DFT results

compound & symmetry & theory & result \\
\hline
Zr2CBi & P63/mmc & r2SCAN meta-GGA & number of 4d electrons per zirconium atom in filled states 3.0; number of 2p electrons per carbon atom in filled states 3.3; C 2p-band center vs. E$_{F}$ (occupied states) -3.47 eV; number of 6s electrons per bismuth atom in filled states 1.7; Bi 6s-band center vs. E$_{F}$ (occupied states) -11.60 eV; number of 6p electrons per bismuth atom in filled states 3.5 \\
Rb3YAc2O6 & C2/m & r2SCAN meta-GGA & number of 5f electrons per actinium atom in filled states 0.5; occupied Ac 5f band center relative to the valence band maximum -1.03 eV; number of 2p electrons per oxygen atom in filled states 5.0; occupied O 2p band center relative to the valence band maximum -1.03 eV \\
Li$_{2}$BeCl$_{4}$ & I$\bar{4}$2m, no. 121 & r2SCAN meta-GGA & number of 3p electrons per chlorine atom in filled states 5.5; occupied Cl 3p band center relative to the valence band maximum -1.22 eV \\
Sc$_{7}$CBr$_{12}$ & R3, no. 146 & r2SCAN+rVV10 & number of 3d electrons per scandium atom in filled states 1.8; occupied Sc 3d band center relative to the valence band maximum -3.10 eV; number of 2p electrons per carbon atom in filled states 3.5; occupied C 2p band center relative to the valence band maximum -3.08 eV; number of 4p electrons per bromine atom in filled states 5.4; occupied Br 4p band center relative to the valence band maximum -5.09 eV \\